DFT results

crystal & symmetry & case & theory & remark & result \\
\hline
ZrSiO4 & I41/amd & Ba on Si's site & DD-RSH-CAM & - & shortest Ba–O bond length, q = +3 2.37 angstrom; off-center distance of the Ba dopant, charge state +3 0.94 angstrom; shortest Ba–O bond length, q = +1 2.31 angstrom; off-center distance of the Ba dopant, charge state +1 0.81 angstrom; shortest Ba–O bond length, q = 0 2.29 angstrom; off-center distance of the Ba dopant, charge state 0 0.84 angstrom \\
ordered Hf$_{0.5}$Zr$_{0.5}$O$_{2}$ & P2$_{1}$ & Ba on the Zr site, alloy with an ordered atomic arrangement & HSE06 & this charge state isn't settled & shortest Ba–O bond length, q = -2 2.32 angstrom; off-center distance of the Ba dopant, charge state -2 0.16 angstrom \\
tungsten trioxide & P2$_{1}$/c & Ba on the W site & r²SCAN & - & shortest Ba–O bond length, q = 0 2.44 angstrom; off-center distance of the Ba dopant, charge state 0 1.00 angstrom; shortest Ba–O bond length, q = -2 2.42 angstrom; off-center distance of the Ba dopant, charge state -2 0.64 angstrom; shortest Ba–O bond length, q = -4 2.36 angstrom; off-center distance of the Ba dopant, charge state -4 0.53 angstrom \\